Simulation summary

The reaction Si-Si + H2 → Si-H + H-Si of one molecule with one Si-Si bond in hydrogenated amorphous silicon-carbon alloy (a-SiC:H) with 42 at.% H (model composition Si₄₀C₄₄H₆₀) (at one 2.41 Å bond picked as typical, with the attacked Si bonded to 3 C and 1 Si, and the leaving Si to 3 C and 1 Si at angles of 100°, 104° and 118° to the bond, with the molecule beside it, before it reacts) was studied in r²SCAN+rVV10 (remark: the glass is a bond-switching model; other bonds change too; the molecule is no longer intact at the start), where its Si(attacked)–Si(leaving) distance equals 2.64 Å, its internuclear distance r between the target silicon and the molecule's hydrogen atom that attacks it equals 1.51 Å, its H(attacking)–H(transferred) distance equals 2.00 Å and its Si(leaving)–H(transferred) distance equals 1.51 Å.

Within r²SCAN+rVV10, the reaction Si-Si + NH3 → Si-NH2 + H-Si of one molecule with one Si-Si bond in a-SiOₓ (x = 1.5, Si₄₄O₆₆ model) (at one 2.34 Å bond picked as typical, with the attacked Si bonded to 2 O and 2 Si, and the leaving Si to 4 Si at angles of 96°, 97° and 104° to the bond, in the product) (remark: the glass is a bond-switching model) is found to have a Si(attacked)–Si(leaving) distance of 3.64 Å, a r(Si_attacked–N_molecule) of 1.75 Å, a r(N_mol···H_transferred) of 4.22 Å and a Si(leaving)–H(transferred) distance of 1.50 Å.

Within r²SCAN+rVV10, the reaction Si-Si + H2 → Si-H + H-Si of one molecule with one Si-Si bond in H₁₂Si₁₀₈ model of a-Si:H with 10% H (at one 2.33 Å bond picked as typical, with the attacked Si bonded to 4 Si, and the leaving Si to 4 Si at angles of 89°, 111° and 134° to the bond, with the molecule beside it, before it reacts) (remark: a learned potential made the glass) is found to have a Si(attacked)–Si(leaving) distance of 2.33 Å, an internuclear distance r between the target silicon and the molecule's hydrogen atom that attacks it of 3.47 Å, a H(attacking)–H(transferred) distance of 0.75 Å and a Si(leaving)–H(transferred) distance of 3.32 Å.